{"formula": "WGeSi", "sg": "C2/c", "xc": "r2SCAN", "mean distance from the W site to its 10 nearest neighbours [Å]": 2.673}